DFT results

According to G0W0 from r2SCAN, rhombohedral C60 polymer (C) in R-3m has a minimum vertical band gap from one-shot GW with spin-orbit coupling of 1.81 eV and a calculated difference between the direct and fundamental band gaps (G0W0+SOC) of 0.09 eV.
At the G0W0 from r2SCAN (with r2SCAN's spin-orbit coupling added) level, β-barium orthotitanate shows a minimum vertical band gap from one-shot GW with spin-orbit coupling of 6.52 eV and a calculated difference between the direct and fundamental band gaps (G0W0+SOC) of 0.11 eV.